Simulation summary

| Crystal | Case | Functional | Remark | Result |
|---|---|---|---|---|
| diamond cubic elemental silicon | cobalt at a substitutional site, atoms exchanged with reservoirs of the pure elements | rev-vdW-DF2 with HSE06 band edges | not checked against measurements | formation energy with Fermi level in mid gap 1.69 eV; most stable charge with Fermi level in mid gap 0.00 e |
| Si-O scission by HF(aq) + H₃O⁺(aq) in Si(OH)₃-OAl(OH)₂(H₂O) (Al silicate cluster) | associative route in 1 M pre-associated etchant with 3 extra explicit solvent waters | r²SCAN-D4/SMD//B3LYP-D4 | this method missed its lab check; the change with temperature is unreliable; the metal has fewer neighbors than in many solids, so may react far more easily than its film; the metal may hold too few waters; forms with a further bridge, which can be much lower, were left out | log10 of the Eyring rate per bond in s⁻¹ (80 °C, 1 mol/L of preassociated etchant) 4.8 |
| gaseous RhF⁺ | quartet, cation of: rhodium monofluoride | ωB97X-D3(BJ) | - | Rh-F distance 1.812 Å |
| the Σ57 (227)[1-10] symmetric tilt grain boundary in CsCl-type NiAl | - | r2SCAN meta-GGA | not checked against measurements | grain boundary energy 1.239 J/m²; excess volume per area 0.34 Å |
| gas-phase reaction As(SiH3)Cl2 → AsCl2 + SiH3 | - | r²SCAN-D4//PBE0-D3(BJ) | - | bond dissociation enthalpy at 298 K 219.4 kJ/mol |
| In–O bond cleavage by F⁻ in the indium silicate cluster model In(OH)₂(H₂O)-OSi(OH)₃ in aqueous solution | 3 extra explicit H2O, [etchant] = 1 M, incoming ligand coordinates to the metal first | PBE0-D3(BJ)/SMD//B3LYP-D4 | this method missed its lab check; includes the metal's uptake of water; the metal may hold too few waters; forms with a further bridge, which can be much lower, were left out | Gibbs energy of the product complex relative to the separated reactants (25 °C) -14.5 kJ/mol |
| gas-phase reaction Ga(NEtMe)3 + HF → GaF(NEtMe)2 + HNEtMe | - | r²SCAN-D4//PBE0-D3(BJ) | not checked against measurements | reaction enthalpy at 298 K -72.1 kJ/mol |
| Si₃N₄/Si(111) | mean line of the regular Si atoms inside the Si in a stack | PBEsol on HSE06 geometries | one small model of the interface; the frozen core made Si's shifts 12% too large in test molecules | standard deviation over atoms of the initial-state Si 2p shift 0.10 eV |